Computed values

* tetragonal yttrium telluride YTe [No. 129]: DFT (r2SCAN) density of states N(E) averaged over approximately E_F ± 0.2 eV 0.486 states/eV per atom, mean carrier speed at the Fermi energy 5.641 10⁵ m/s, free-carrier plasma energy averaged over all directions 3.927 eV, bare in-plane plasma frequency ω_p,ab 4.479 eV, Drude ħω_p (c-axis component) 2.477 eV, direction-averaged ρλ 19.65 10⁻¹⁶ Ω m²
* monoclinic yttrium indium bromide YInBr₆ [No. 5]: SCAN+rVV10 (remark: doubtful) directionally averaged hole effective mass (harmonic mean) 1.516 mₑ
* tetragonal HgLi₂Se₄Si [No. 82]: r²SCAN50 computed E_g 5.5 eV
* stannite Ag2CdGeSe4 [I-42m]: hybrid DFT (HSE06) (remark: doubtful: it includes the strain energy of another functional's geometry) formation energy per atom -0.4 eV per atom
* NiAgCu2 [I-4m2]: hybrid DFT (HSE06) computed E_g 0.0 eV
* tetragonal Hf-Fe-Ga compound HfFeGa₅ [No. 123]: vdW-DF-cx density of states N(E) averaged over approximately E_F ± 0.2 eV 0.382 states/eV per atom
* orthorhombic Ta-Mo-Pt-Al compound TaMoPt₂Al₄ [No. 47]: PET-OMAD-S (machine-learned potential) (remark: without LO-TO splitting) highest Γ-point phonon frequency 370 cm⁻¹
* rhombohedral Ca-Ga-Al compound Ca₄Ga₂Al [No. 166]: SevenNet-0 (machine-learned potential) lowest zone-centre optic mode frequency (negative when imaginary) 41.75 cm⁻¹
* trigonal chromium nickel selenide CrNiSe₂ [No. 162]: DFT (PBEsol) (remark: not the ground state) lowest zone-centre optic mode frequency (negative when imaginary) 56.41 cm⁻¹
* CsRbH2 [R3m]: DFT (PBEsol) atomic volume 28 Å^3/atom
* AgBi2AsS2 [I-4m2], at 1 GPa: hybrid DFT (HSE06) density of states N(E) averaged over approximately E_F ± 0.2 eV 0.184 states/eV per atom
* Ca2BiSb2 [Immm], +1.2% biaxial strain in the (100) plane: DFT (r2SCAN) atomic volume 31 Å^3/atom